Crystal	Symmetry	Theory	Result
SrMg	Pm-3m	r2SCAN meta-GGA	mean vibrational wavenumber of the Sr sublattice 84 cm⁻¹; mean vibrational wavenumber of the Mg sublattice 135 cm⁻¹
C2H5Li2NO6S	Pna21	r²SCAN+rVV10	mean vibrational wavenumber of the Li sublattice 434 cm⁻¹; mean vibrational wavenumber of the C sublattice 904 cm⁻¹; mean vibrational wavenumber of the O sublattice 499 cm⁻¹; mean vibrational wavenumber of the N sublattice 721 cm⁻¹; mean vibrational wavenumber of the H sublattice 1752 cm⁻¹; mean vibrational wavenumber of the S sublattice 682 cm⁻¹
monoclinic OsSbS	P2$_{1}$/c	r2SCAN meta-GGA	mean vibrational wavenumber of the Os sublattice 162 cm⁻¹; mean vibrational wavenumber of the Sb sublattice 168 cm⁻¹; mean vibrational wavenumber of the S sublattice 341 cm⁻¹
Na6SnCl8	Fm-3m	r²SCAN+rVV10	mean vibrational wavenumber of the Na sublattice 154 cm⁻¹; mean vibrational wavenumber of the Sn sublattice 95 cm⁻¹; mean vibrational wavenumber of the Cl sublattice 136 cm⁻¹